{"formula": "InGaZnO4 with an amorphous structure", "case": "In atom (with a share of the trapped electrons; neighbours O at 2.10, 2.24 and 2.30 Å; nearest metal In at 2.99 Å; 3.11 Å from the defect) at interstitial H (charge -1; as a hydroxyl; nearest metals Zn at 2.4 Å, Ga at 2.4 Å, Zn at 2.7 Å, In at 3.1 Å and In at 3.3 Å)", "xc": "DFT (r2SCAN)", "remark": "such values missed their lab check, which had only other elements; a learned potential made the glass; metals trap two of the electrons, and in HSE06 such forms are almost never as stable as charge +1; includes a lasting rearrangement of the glass", "¹¹⁵In nuclear quadrupole coupling constant (C_Q) [MHz]": -272, "EFG asymmetry parameter η": 0.44}